Simulation summary

formula & case & theory & remark & ΔE vs. stoichiometric interface (ref. O$_{2}$, 0 K, no correction) [eV per O removed] \\
\hline
a shorted capacitor of polar (Pca21) ZrO2 (001) between Ti-ended TiN(111) electrodes & 8 cation planes thick, rock-salt TiN strained to fit the film, abrupt single-domain model, polarization counted from cubic fluorite, with 1/2 O removed for each outermost cation at its top interface, polarized away from the top interface & r2SCAN+rVV10 & not checked against measurements; includes any change in the interface's reconstruction & 5.50 \\